Crystal & System & Functional & Remark & Result \\
\hline
clean ruthenium (0001) surface & reaction SiMe3(NHSiMe3) → C6H18NSi2* + H* (by C-H scission; SiMe3(NHSiMe3) = hexamethyldisilazane), 1.01 nm² cell & optB88-vdW//r²SCAN+rVV10 & not checked against measurements & adsorbed-product state energy with respect to the isolated reactants (with annealing of the surface) -1.50 eV \\
BO_ads → B_ads + O_ads on the (110) surface of molybdenum & - & RPBE//rev-vdW-DF2 & not checked against measurements & reaction energy for separately adsorbed reactants and products -0.19 eV \\